[HSE06 hybrid DFT] Cu2S2SeSi (space group Imm2): average volume per atom = 19 Å^3/atom
[MACE-MPA-0 (machine-learned potential)] Pd3Pt3W2 (space group C222): average volume per atom = 15 Å^3/atom